Q: What does r2SCAN meta-GGA give for Pd4Ag2ZnHg (P4/mmm) (1 + 1 superlattice) (remark: doubtful)?
A: The lattice constant c is 7.024 Å.

Q: What does r2SCAN meta-GGA give for BaNi2Ga (R-3m) (remark: doubtful)?
A: The lattice constant c is 16.45 Å.

Q: What does DFT (PBEsol) give for Nd2InAl (P4/mmm) (remark: doubtful)?
A: The lattice constant c is 7.480 Å.

Task: estimate the HSE06 hybrid DFT result for Zn2HfSnO6 (R3) (1:1 superlattice) (remark: doubtful: two programs disagree under PBEsol).
Answer: lattice constant c 14.20 Å

Task: estimate the r²SCAN+D3(BJ) result for ordered Hf0.5Ti0.5S2 (P-6m2) (1:1 superlattice) (remark: doubtful).
Answer: lattice constant c 12.20 Å

Task: estimate the DFT (PBEsol) result for HgGeS (Pmmn) (remark: doubtful).
Answer: lattice constant c 7.259 Å

Task: estimate the DFT (PBEsol) result for V3Cr3Au2 (R32) (1 + 1 superlattice).
Answer: lattice constant c 8.186 Å